HSE06 predicts that SrCaVO3 [P2/m, no. 10] (1 + 1 superlattice) (remark: not the ground state) has a Ca–neighbour distance averaged over the 6 closest atoms of 2.430 Å and a Sr–neighbour distance averaged over the 6 closest atoms of 2.458 Å.